Calculated properties

## Hf4Zr4C4N (#12)
PBEsol results
energy of mixing from Hf8C4N and Zr8C4N in the R-3m structure: -0.967 meV/atom